Calculated properties

Crystal  Symmetry  Case  Functional  Remark  Strain derivative of the defect formation energy, dE_f/dε, for biaxial tension in the (001) plane, q = +2, EF at the VBM [meV/%]  Strain derivative of the defect formation energy for uniaxial stress along [100] (tensile strain positive), charge state +2, EF at the VBM, minimum over defect orientations [meV/%]  Maximum strain derivative of the defect formation energy over orientations, uniaxial tension along [100], charge state +2, Fermi level at the VBM [meV/%]
hexagonal La2O3  P-3m1  Ge on La's site next to interstitial O, in its lowest form at each charge  r²SCAN  the supercell may bias an open shell's anisotropy; not checked against measurements  225  -22  87